Simulation summary

| Formula | Space group | System | expt. | Functional | Remark | Result |
|---|---|---|---|---|---|---|
| Na8GaAl4HSi6BO26F | P1 | (11-1) surface | - | r2SCAN | may be polar | surface energy 1.00 J/m^2 |
| MgFe17Hg4Zn4 | P4/m | - | - | r2SCAN | - | average volume per atom 13.8 Å3/atom |
| O7 Sb2 V2 | P21/c | - | - | r²SCAN+U | - | average volume per atom 16.1 Å3/atom |
| As2 Se3 Tb4 | Cm | - | - | r²SCANh | - | average volume per atom 27.3 Å3/atom |
| Al1 Ga1 O6 Sc2 | P21/c | (11-2) facet | - | r2SCAN | - | ionization energy 6.88 eV |
| Ca6 Mn1 Na1 O32 W8 | P1 | - | - | r²SCAN+U+rVV10 | - | average volume per atom 12.5 Å3/atom |
| K1 Ru16 Sn8 Sr4 Ta6 Ti2 | I4/mmm | - | - | r²SCAN+rVV10 | - | ⟨γ⟩_Wulff 0.63 J/m^2; area fraction of the dominant facet family in the Wulff shape 77 %; particle flatness (Wulff model) 6.47; elongation of the crystal's equilibrium form 1; sphericity Ψ of the equilibrium particle shape 0.54; formation energy at a particle size of 5 nm -0.306 eV/atom |
| As1 In1 | P42/mnm | - | As1 In1 (F-43m): Young's modulus = 76 GPa (polycrystal); As1 In1 (zincblende, F-43m): shear modulus = 31.4 GPa (isotropic polycrystal average) | r2SCAN | - | modulus of rigidity (G) 14 GPa; elastic modulus (E) 39 GPa |
| Mn3FeCo4 | P4/mmm | (110) surface | - | r2SCAN | - | WF 4.52 eV |
| ordered Cu2Te2.5Se0.5 | Pmmn | - | - | r2SCAN | - | bulk modulus 58 GPa |
| O6 Sr2 Ta1 Zr1 | P21/c | - | - | r2SCAN | - | bulk modulus 169 GPa |
| B3 Mo3 Ni1 | Cmcm | - | - | r2SCAN | - | E_f -0.51 eV/atom |
| Li3CuGa2Al2Ge8N16 | Pm | - | - | r2SCAN | - | E_f -0.54 eV/atom |
| ordered Hf1.5Zr2.5N | Ibam | (110) facet | - | r2SCAN | - | surface energy 1.82 J/m^2 |
| Be3 Cl1 Li4 O12 V3 | P-43n | - | - | r²SCAN+U | - | εs 6.4 |
| Gd1 K1 O16 Sn12 Sr2 | P3 | - | - | r2SCAN | the magnetic order is undecided | max. atomic moment 6.87 μB; Js 0.14 T; energy of the lowest non-ferromagnetic order relative to the ferromagnetic state 0.0 meV per magnetic atom |
| Ce12 Cs1 O24 | P2/m | - | - | r²SCAN+U | the magnetic order is undecided | max. atomic moment 0.46 μB; Js 0.02 T; abs((N_↑ − N_↓)/(N_↑ + N_↓)) at EF 100 %; energy of the lowest non-ferromagnetic order relative to the ferromagnetic state 0.0 meV per magnetic atom |
| Zr4MoC4N | P63/mmc | - | - | r2SCAN | - | E_f -1.03 eV/atom |
| Au2 Ba2 Ge1 | Immm | (010) facet | - | r2SCAN | - | surface energy 0.38 J/m^2 |
| Nb1 P2 S8 | Cmce | (001) facet | - | HSE06, as a correction to r²SCAN+rVV10 | - | E_vac − E_VBM (HSE06) 5.98 eV; electron affinity (EA) from the HSE06 hybrid functional 3.73 eV |
| tugarinovite (MoO2) | - | - | - | r2SCAN | - | calculated band gap 0.00 eV |
| As2 Se3 | P-1 | - | - | r²SCAN+D4 | - | magnetization M 0.00 μB/atom |
| Ga2 O3 | Pnma | - | Ga2 O3 (β, C2/m): smallest direct gap = 4.9 eV (ARPES) | HSE06 | - | calculated minimum vertical gap between the valence and conduction bands 4.27 eV |
| Ba4 Mn8 O27 Sr5 Ti1 | R-3m | - | - | HSE06 | - | calculated band gap 3.55 eV |
| In8Ga3AlAs12 | I-4 | temperature: 300, bands: hse06, carriers: electrons, doping: 19 | - | strained cells' levels (r²SCAN, without spin-orbit coupling) | - | conduction-band deformation potential 7.0 eV |
| Mn1 Ni1 O3 | Ibca | - | Mn1 Ni1 O3 (R-3): saturation moment per atom = 0.088 μB (298 K, room temperature, not ground state) | HSE06 | - | magnetization M 0.20 μB/atom |
| Ti8SnGe7Sb4Te4 | Cmm2 | - | - | r2SCAN | - | average volume per atom 19.5 Å3/atom |
| Cu8 Hf1 O24 Ta7 | P2 | - | - | r2SCAN | the magnetic order is undecided | magnetization M 0.03 μB/atom |
| Na8 S31 Ti8 | P1 | - | - | r²SCAN+rVV10 | - | bulk modulus 29 GPa |
| PbHfO3 | Pbam | - | - | r2SCAN | - | E_f -2.78 eV/atom |
| LuGeSe3 | P21/c | - | - | HSE06+D3 | - | calculated band gap 2.20 eV |
| B3 Ni7 | P63mc | - | - | r2SCAN | - | magnetization M 0.00 μB/atom |